Calculated properties

DFT (r2SCAN) gives monoclinic NaEr(PO4)F (C2/m) a rms displacement at 298 K (P, a) of 0.063 Å, a rms displacement at 298 K (P, b) of 0.065 Å, a rms displacement at 298 K (P, c) of 0.058 Å, a rms displacement at 298 K (O, a) of 0.093 Å, a rms displacement at 298 K (O, b) of 0.100 Å and a rms displacement at 298 K (O, c) of 0.085 Å.
DFT (r2SCAN) gives orthorhombic In2SnO5 (Cmcm) a rms displacement at 298 K (O, a) of 0.109 Å, a rms displacement at 298 K (O, b) of 0.078 Å and a rms displacement at 298 K (O, c) of 0.077 Å.